First-principles data

NaMgAs in Pnma
functional: HSEsol
net spin moment: 0.00 μB per atom

SrVTcB₆ in Imm2, no. 44
functional: PBEsol, quasi-harmonic to first order
PBEsol coefficient of linear thermal expansion (CLTE) at room temperature, averaged over the three axes: 6.2 ×10⁻⁶ K⁻¹
DFT-PBEsol average linear TEC in the range 300–1000 K: 8.2 ×10⁻⁶ K⁻¹
Grüneisen γ (PBEsol, 300 K): 1.39

ZrNi₄P₂ in P4₂/mnm, no. 136
functional: r2SCAN+rVV10
E_f: -0.86 eV atom⁻¹

Cr₂SeS₂ in C2/c, no. 15
functional: DFT (r2SCAN)
remark: the magnetic order is undecided
net spin moment: 0.30 μB per atom